First-principles data

YWN3 (No. 11) was studied in DFT (r2SCAN), where its enthalpy of formation equals -1.22 eV atom⁻¹.